r2SCAN+rVV10 run on Be2(NH3)B4N4F4 (R3, rhombohedral) finished: total magnetic moment per atom = 0.00 Bohr magnetons per atom
DFT-r2SCAN run on CaZn2Al2Ge2 (P-3m1, trigonal) finished: total magnetic moment per atom = 0.00 Bohr magnetons per atom
DFT-r2SCAN run on PaPtGa (F-43m) finished: total magnetic moment per atom = 0.00 Bohr magnetons per atom
r2SCAN+U run on PtHfTiO6 (P312, trigonal) finished: total magnetic moment per atom = 0.00 Bohr magnetons per atom